First-principles data

According to r2SCAN+rVV10, one Ar atom in a-GeO2 (at one cell's bottleneck, in a ring of 7 Ge and 7 O atoms, centred 1.51 Å from the nearest atom of the undisturbed glass, closest contact Ar to O 2.69 Å, at the transition state) (remark: a learned potential made the glass) has a Bader charge of Ar of -0.01 e, a largest displacement of an atom of the glass of 1.45 Å and a strain energy of the glass of 1.22 eV.

At the r2SCAN+rVV10 level, one Ar atom in a-ZrSiO4 (at one cell's bottleneck, in a ring of 2 Zr, 3 Si and 5 O atoms, centred 1.68 Å from the nearest atom of the undisturbed glass, closest contact Ar to O 2.59 Å, at the transition state) (remark: a learned potential made the glass; bonds of the glass change) shows a Bader charge of Ar of 0.00 e, a largest displacement of an atom of the glass of 1.04 Å and a strain energy of the glass of 1.72 eV.